DFT results

Formula & Symmetry & System & Functional & Remark & Result \\
\hline
cubic N$_4$Sc$_3$Ti & Pm$\bar{3}$m, #221 & uniaxial [111] strain of +1% & DFT-PBEsol & doubtful & density of states N(E) averaged over approximately E$_F$ ± 0.2 eV 0.161 states/eV per atom \\
monoclinic AlMg & P2/m, #10 & uniaxial [001] strain of -0.5% & DFT-PBE & doubtful & density of states N(E) averaged over approximately E$_F$ ± 0.2 eV 0.449 states/eV per atom \\
orthorhombic AgAu$_2$Sn & Amm2, #38 & uniaxial [001] strain of +4.5% & r²SCAN+D3(BJ) & - & density of states N(E) averaged over approximately E$_F$ ± 0.2 eV 0.258 states/eV per atom; σ (uniaxial, tension positive) 0.974 GPa \\
orthorhombic NiPdSn$_2$ & Pmc2$_1$, #26 & uniaxial [010] strain of +1.5% & DFT-PBEsol & - & density of states N(E) averaged over approximately E$_F$ ± 0.2 eV 0.279 states/eV per atom; σ (uniaxial, tension positive) 0.871 GPa \\
TiSi & Cmmm & - & DFT-r2SCAN & - & density of states N(E) averaged over approximately E$_F$ ± 0.2 eV 0.497 states/eV per atom \\
tetragonal AgGa$_2$Hf & P4/mmm, #123 & biaxially strained by +3% in the (001) plane & DFT-PBEsol & doubtful & density of states N(E) averaged over approximately E$_F$ ± 0.2 eV 0.342 states/eV per atom \\
B2 ruthenium monoaluminide & Pm$\bar{3}$m, #221 & biaxially strained by +2.4% in the (001) plane & DFT-r2SCAN & - & density of states N(E) averaged over approximately E$_F$ ± 0.2 eV 0.765 states/eV per atom; mean Fermi speed 5.680 10⁵ m/s; E$_{strain}$ 15.97 meV/atom; mean biaxial stress (tension positive) 8.099 GPa \\
rhombohedral NiRh & R$\bar{3}$m, #166 & - & optB86b-vdW & - & density of states N(E) averaged over approximately E$_F$ ± 0.2 eV 1.854 states/eV per atom; mean Fermi speed 3.066 10⁵ m/s; spin polarization near the Fermi level -16.32 %; maximum site-projected spin moment 0.571 μ_B \\
trigonal Co$_2$IrSi$_6$ & P$\bar{3}$m1, #164 & at a pressure of 5 GPa & DFT-r2SCAN & - & density of states N(E) averaged over approximately E$_F$ ± 0.2 eV 0.287 states/eV per atom \\
cubic AuGeMnNi & F$\bar{4}$3m, #216 & - & DFT-PBEsol & - & density of states N(E) averaged over approximately E$_F$ ± 0.2 eV 0.585 states/eV per atom; mean Fermi speed 4.799 10⁵ m/s; spin polarization near the Fermi level -11.33 %; maximum site-projected spin moment 3.642 μ_B \\
trigonal CoNi$_2$Si$_6$ & P$\bar{3}$m1, #164 & - & DFT-r2SCAN & - & density of states N(E) averaged over approximately E$_F$ ± 0.2 eV 0.194 states/eV per atom \\
cubic Ge$_3$La & Pm$\bar{3}$m, #221 & - & AM05 & - & density of states N(E) averaged over approximately E$_F$ ± 0.2 eV 0.589 states/eV per atom \\